LDA gives AuFeC2O6 in R-3 (remark: not the ground state) a heat of formation of -1.19 eV/atom.
vdW-DF-C09 predicts that Mo3WS8 in Pmm2 has a heat of formation of -1.25 eV/atom.